Simulation summary

1. CdMg3Zn2Te6 in Cm: SevenNet-l3i5+D3(BJ) (machine-learned potential) E_form -0.59 eV/atom